compound & system & method & remark & atoms-in-molecules charge of Cu at the migration TS [e] & saddle-point net spin moment for migration [μ_B] & distance from Cu to its nearest atom at the transition state of migration [Å] & strain energy of the amorphous host at the migration saddle point [eV] \\
\hline
Cu_i in amorphous Sc$_2$O$_3$ & charge +1, mean over cells & r2SCAN & a learned potential made the glass & 0.63 & 0 & 1.87 & 1.50 \\